According to HSE06 on r2SCAN geometries, an O atom (bonded to 2 In and 1 Ga; to 1 In, 1 Ga and 1 Zn without the defect; 3.64 Å from the defect) at interstitial H (charge -1; as a hydroxyl; nearest metals Zn at 2.5 Å, Ga at 2.7 Å, In at 2.9 Å, Ga at 3.3 Å and Ga at 3.6 Å) in amorphous InGaZnO4 of low density (5.24 g/cm³) (remark: such values missed their lab check; a learned potential made the glass; metals trap two of the electrons, and in HSE06 such forms are almost never as stable as charge +1; includes a lasting rearrangement of the glass; the sign means little, as η is near 1) has a NQCC C_Q for ¹⁷O of -4.11 MHz.